When NbRbI2Cl4 [P-1, #2] is calculated with r2SCAN meta-GGA, the formation energy from the elements is -1.50 eV atom⁻¹.
When a neutral Ge-on-Fe antisite (site 2 of 2) in Fe6AlGe [P-6m2] (24-atom cell) is calculated with r²SCAN+rVV10, the N(E) within ~0.4 eV of EF is 0.558 states/eV per atom, the spin polarization around the Fermi energy is -34.83 %, the net spin magnetic moment per cell is 42.17 μ_B and the maximum site-projected spin moment is 2.645 μ_B.
We ran HSE06 hybrid DFT on the (10-10) Sn3PtIr2La3 surface [P-62m, #189] (13.0 Å thick layer) and found that its N(E) within ~0.2 eV of EF is 0.407 states/eV per atom.
When FePt4Zn [P4/mmm] is calculated with HSE03, the calculated band-gap energy is 0.00 eV.
When undoped ZnSiP2 (chalcopyrite, I-42d) is measured, the band gap is 2.05 eV (single crystal, 298 K, approximate value). We ran PBEsol+D3 on substitutional Br on the P site (Br(P)) in chalcopyrite ZnSiP2 (substituted fraction x = 1/16) and found that its calculated widest band gap in the vicinity of the Fermi level is 0.637 eV and its calculated HOMO-LUMO energy gap ΔEHL is 0.132 eV.
We ran HSE06+D3 on ordered Si0.25Ge0.75S [C2, #5] (remark: doubtful: the cell and its end members may not have kept one structure) and found that its alloy formation enthalpy from the Imma parent compounds SiS and GeS is 0.731 meV per atom.
We ran r2SCAN meta-GGA on a (110) film of Zn2RuHf3 (approximately 9 Å thick, with Os on the outermost Ru sites) and found that its work function Φ is 4.37 eV.
We ran MS-PBEl on AlRh2W [P4/mmm, #123] and found that its N(E) within ~0.4 eV of EF is 0.347 states/eV per atom.
When GaCuV2 [P2_1/m, #11] is calculated with DFT (PBEsol), the calculated band-gap energy is 0.00 eV.
When neutral W on the Ti site (W(Ti)) (12-fold site) in In3WTi4 [P4/mmm, #123] (cell size N_atoms = 32) is calculated with r2SCAN meta-GGA, the mean outward NN displacement Δr around the defect is -0.013 Å and the largest displacement of a host atom is 0.157 Å.
We ran HSE06 hybrid DFT on MgNi2H3 [Cmce] and found that its N(E) within ~0.4 eV of EF is 0.127 states/eV per atom.
When a neutral Ca interstitial in CaNiCu4 [P-6m2] (36-atom cell) is calculated with r2SCAN meta-GGA, the largest displacement of a host atom is 1.238 Å.